Calculated properties

CuZrTiO5 (space group P212121) / r2SCAN and HSE06 / largest longitudinal e: 0.05 C/m² / largest longitudinal d: 0.8 pC/N / largest shear d: 5.3 pC/N / size of hydrostatic d: 0.0 pC/N / largest longitudinal g: 4.0 mV m/N / largest thickness coupling k2: 0.0 %
CuPS$_3$Tl (space group P2$_1$/c), electrons as charge carriers / HSE06 with spin–orbit coupling / highest power factor over relaxation time (300 K): 5.2 ×10¹⁰ W/(m K² s) / highest power factor over relaxation time (600 K): 13 ×10¹⁰ W/(m K² s) / highest power factor over relaxation time (900 K): 21 ×10¹⁰ W/(m K² s)
Al$_2$Mg$_2$Se$_5$ (space group P$\bar{3}$m1) / r2SCAN with spin–orbit coupling / undoped conductivity over relaxation time (a, 900 K): 0.00018 ×10¹⁸ per Ω m s / undoped conductivity over relaxation time (c, 900 K): 3.1e-05 ×10¹⁸ per Ω m s
CdPSb (space group C2), electrons as charge carriers / r2SCAN with spin–orbit coupling (remark: The undoped crystal's own electrons and holes change the coefficient by 10 μV/K or more up to 10¹⁸ per cm³ at 600 K and up to 10¹⁹ at 900 K, and the second set's often at heavier doping and lower temperature too. Those values hang on the gap, and on giving electrons and holes the same relaxation time. r2SCAN usually makes a gap too narrow. HSE06 gives these bands a gap of 0.69 eV) / highest power factor over relaxation time (with a coefficient of at least 100 microvolt per K, 300 K): 3.7 ×10¹⁰ W/(m K² s) / highest power factor over relaxation time (with a coefficient of at least 100 microvolt per K, 600 K): 15 ×10¹⁰ W/(m K² s)
Ag2HgGeSe3S (space group Cm), holes / r2SCAN with spin–orbit coupling (remark: The undoped crystal's own electrons and holes change the coefficient by 10 μV/K or more up to 10¹⁹ per cm³ at 600 K and up to 10²⁰ at 900 K, and the second set's often at heavier doping and lower temperature too. Those values, of which some even have their sign reversed, hang on the gap, and on giving electrons and holes the same relaxation time. r2SCAN usually makes a gap too narrow. HSE06 gives these bands a gap of 0.82 eV) / highest power factor over relaxation time (300 K): 13 ×10¹⁰ W/(m K² s) / highest power factor over relaxation time (600 K): 36 ×10¹⁰ W/(m K² s) / highest power factor over relaxation time (900 K): 54 ×10¹⁰ W/(m K² s)
Ca3V2Si3O12 (space group P-1) / r2SCAN+U and PBEsol+U / highest polar longitudinal frequency: 979 cm-1
AlBa$_2$BiO$_6$ (space group Fm$\bar{3}$m), at 600 K / DFT (r2SCAN) / median free path (heat carriers): 6.8 nm / median speed (heat carriers): 3.2 km/s / median lifetime (heat carriers): 2.7 ps
BCCa$_3$Cl$_2$N (space group Pnma), at 300 K / DFT (r2SCAN) / median speed (heat carriers along the worst direction): 2.3 km/s / median lifetime (heat carriers along the worst direction): 4.8 ps